Within hybrid DFT (HSE06), a sheet of GdTe3 is found to have a work function φ of 4.95 eV. Within hybrid DFT (HSE06), the (100) surface of BaTiPt (P4/nmm) (11.3 Å film) is found to have a mean density of states in a window of roughly ±0.2 eV centred on EF of 0.985 states/eV per atom. Within DFT-PBEsol, tetragonal YIr2P2(100) (P4/nmm) (thickness t = 8.2 Å) is found to have a specific surface energy of 1.48 J/m^2. rhombohedral ScAlCl6 (R3) was studied in rev-vdW-DF2, where its polycrystalline shear modulus in the Voigt-Reuss-Hill approximation equals 10.19 GPa, its Young's modulus (Voigt–Reuss–Hill average) equals 25.85 GPa, its Γ-point frequency of the computational cell's topmost phonon branch equals 388.9 1/cm, its enthalpy of mixing ΔH_mix from the R-3 end members ScCl3 and AlCl3 equals 10.79 meV/atom and its polycrystalline Poisson's ratio ν (Hill average) equals 0.268. Within r2SCAN+D3(BJ)-ATM, the (100) surface of BaAgBi (P4/nmm) (5.0 Å film) is found to have an E_vac − E_VBM of 2.69 eV. hexagonal Pd2Ge (P-62m) was studied in SOGGA, where its mean density of states in a window of roughly ±0.4 eV centred on EF equals 0.236 states/eV per atom. Within DFT-PBEsol, RuIr4 (R-3m) is found to have an elastic stiffness c33 of 754.1 GPa, an elastic stiffness c44 of 220.7 GPa, a polycrystalline Poisson's ratio ν (Hill average) of 0.235, a longitudinal sound velocity vl (polycrystalline) of 5.831 km/s, a polycrystalline transverse sound velocity of 3.430 km/s and a θD^el of 470.6 K. Within HISS, a Sn substitutional on Pd (Sn_{Pd}) in B2 PdAl (Pm-3m) (Sn doping level: 3.12%) is found to have a mean density of states in a window of roughly ±0.4 eV centred on EF of 0.233 states/eV per atom. Within DFT-PBEsol, cubic LiCu3TiTe4 (P-43m) is found to have a V/N of 24.2 A^3/atom. Within HSE06+D3(BJ), W2V2S7Se (Cm) is found to have a mean density of states in a window of roughly ±0.4 eV centred on EF of 0.075 states/eV per atom, a spin polarization P close to the Fermi level of 11.93 % and a maximum local spin moment of 1.097 Bohr magnetons. monoclinic V2CdBr6 (C2/m) was studied in PBEsol+DMFT (remark: not the ground state), where its maximum PM-phase persistent d-shell moment equals 2.994 Bohr magnetons and its largest instantaneous d-shell magnetic moment equals 3.077 Bohr magnetons. Within DFT-PBEsol, tetragonal ordered Hf0.5Zr2.5In2(110) (P4/mmm) (thickness t = 8.8 Å) is found to have a mean density of states in a window of roughly ±0.2 eV centred on EF of 1.113 states/eV per atom. tetragonal TaPd9In2 (I4/mmm) was studied in DFT (r2SCAN), where its V/N equals 15.7 A^3/atom. Within SCAN+rVV10, hexagonal MnIr3 (P63/mmc) (remark: not the ground state) is found to have a formation energy per atom of -0.22 eV per atom. Within hybrid DFT (HSE06), Fe4Pt4Ni (I4/mmm) is found to have a magnetization M of 1.76 μB per atom. Within optB88-vdW, the (010) surface of Sr3Al2Ge2 (Immm) (12.0 Å film) is found to have a mean density of states in a window of roughly ±0.2 eV centred on EF of 0.394 states/eV per atom. monoclinic Ge5Si (C2) was studied in DFT (r2SCAN), where its computed largest spacing between adjacent energy levels near the Fermi level equals 0.881 eV and its computed energy gap between occupied and unoccupied states equals 0.881 eV. cubic Ti2NbIn(110) (Fm-3m) (thickness t = 4.6 Å) was studied in DFT-PBEsol, where its mean density of states in a window of roughly ±0.2 eV centred on EF equals 1.437 states/eV per atom. Within optB88-vdW, tetragonal Ir3RhAl4 (I4/mmm) (remark: doubtful: it includes the strain energy of another functional's geometry) is found to have a formation energy per atom of -0.94 eV per atom. The (001) surface of Ti4Nb2Mo (P-1) (12.1 Å film) was studied in hybrid DFT (HSE06), where its computed Eg equals 0.00 eV. Within DFT (r2SCAN), trigonal CaMgZn2Al2 (P-3m1) is found to have a mean density of states in a window of roughly ±0.4 eV centred on EF of 0.348 states/eV per atom. Within hybrid DFT (HSE06), an Au substitutional on Pt (Au_{Pt}) in orthorhombic La2PtCu3 (Fmmm) (1 out of 6) is found to have a ΔE_sub of 0.82 eV. tetragonal Ni5Ga2Sb(100) (I4/mmm) (thickness t = 7.5 Å) was studied in DFT (LDA) (remark: doubtful: the average over energy may be far from the value at the Fermi level itself, and can even change the other way), where its mean density of states in a window of roughly ±0.2 eV centred on EF equals 0.643 states/eV per atom. A neutral Al self-interstitial (Al_{i}) in cubic Sc6Al2CO (Fm-3m) (30-atom supercell, elemental reference states) was studied in MACE-MPA-0 (machine-learned potential), where its E_f equals 2.79 eV.